zabuyelite (Li2CO3) (C2/c) | DFT-r2SCAN | formation energy per atom: -2.02 eV/atom [measured: formation enthalpy -1215.9 kJ/mol (298 K)]